the dissociation of adsorbed (CH3)2NNH2 to adsorbed N(CH3)2 and NH2 on the Mo(110) surface with NH preadsorbed at a coverage of 10.7 nm⁻² (periodic surface cell of 1.12 square nanometres) was studied in harmonic transition-state theory on r2SCAN+rVV10//rev-vdW-DF2 (remark: the same calculation in rev-vdW-DF2 missed its lab check on clean surfaces' barriers; any barrier to entering the layer is left out; may be too fast, as any rise to the separated fragments isn't counted; further bonds break past the saddle), where its log10 of the reactive uptake coefficient at 300 °C, excluding site blocking by the layer equals -4.0.

the reaction HI* → H* + I* on Ru(0001) precovered with 1.9 (EtCp) per nm² (periodic surface cell of 1.59 square nanometres) was studied in harmonic transition-state theory on rev-vdW-DF2 (remark: this method missed its lab check on clean surfaces' barriers; any barrier to entering the layer is left out), where its log10 of the reactive uptake coefficient at 300 °C, excluding site blocking by the layer equals 0.0.